Simulation summary

compound  case  method  remark  result
the reaction CH3NH2* → CH3* + NH2* on Si-terminated HfSi(210) (axes b < c < a)  -  r2SCAN+rVV10//rev-vdW-DF2  not checked against measurements  reaction energy (each species adsorbed separately) 0.10 eV
ion-pair production in the gas phase (e + SnO(OH)2 → Sn(OH)2⁺ + O⁻ + e)  -  ωB97M-V//ωB97X-D3(BJ)  not checked against measurements; unsure, as CCSD(T) disagrees  thermochemical threshold energy at 0 K 10.30 eV
C2H5* on Ru(0001)  slab cell with a surface area of 1.02 nm²  RPBE//rev-vdW-DF2  -  mean formation energy per adsorbate (1.0 per nm², against CH4(g) and H2(g)) 1.64 eV; mean formation energy per adsorbate (2.9 per nm², against CH4(g) and H2(g)) 1.71 eV; mean formation energy per adsorbate (3.9 per nm², against CH4(g) and H2(g)) 1.77 eV; mean formation energy per adsorbate (4.9 per nm², against CH4(g) and H2(g)) 1.86 eV; mean formation energy per adsorbate (5.9 per nm², against CH4(g) and H2(g)) 1.95 eV; mean formation energy per adsorbate (6.9 per nm², against CH4(g) and H2(g)) 2.07 eV
gaseous In(tBu)3  name: tris(tert-butyl)indium  ωB97X-D3(BJ)  -  In-C distance (center to ligand) 2.185 Å; C-In-C angle 120 degrees